Computed values

Nb4C3N (P4/mmm, no. 123)
functional: GGA-PBEsol
elastic constant C33: 686.3 GPa
elastic constant C44: 157.4 GPa
Poisson's ratio (Hill average): 0.246
longitudinal speed of sound in a polycrystal: 8.549 km/s
transverse speed of sound in a polycrystal: 4.963 km/s
elastic Debye temperature: 739.8 K